Calculated properties

Ga4NP3 (P3m1), (11-20) surface, 3.7 Å film | DFT (r2SCAN) | nearest-neighbor distance averaged over all atoms 2.120 angstrom | film thickness t from the outermost nuclear positions 2.504 angstrom | smallest interatomic separation 1.853 angstrom
MoSi2-type Ti2Pd, Mn_Pd, 1 in 9 | OFR2 | D(E) averaged from about 0.4 eV below to about 0.4 eV above EF 0.785 states/eV per atom
Ag2ClF2(001) surface (Fddd), 9.5 Å film | DFT-PBEsol | work function Φ 6.3 eV
Hf2Co3Ge (P63/mmc), (10-10) surface, 8.6 Å film | DFT (r2SCAN) | work function Φ 4.1 eV
CaFe2SiP, slab model of the (100) surface, about 8 Å thick, with Ba for the outermost Ca | hybrid DFT (HSE06) (remark: doubtful) | work function Φ 2.8 eV
CaIn2O4 (Cmcm), P substituting for O (next to 2 Ca and 3 In), 1 in 16 | SOGGA11 (remark: doubtful: it includes the strain energy of another functional's geometry) | substitutional energy 5.1 eV
MgPt7 (Fm-3m) | hybrid DFT (HSE06) | D(E) averaged from about 0.4 eV below to about 0.4 eV above EF 0.831 states/eV per atom
Cs2AuSb (Cmcm), As substituting for Sb, 1 in 8 | DFT (LDA) (remark: doubtful: it includes the strain energy of another functional's geometry) | substitutional energy -0.1 eV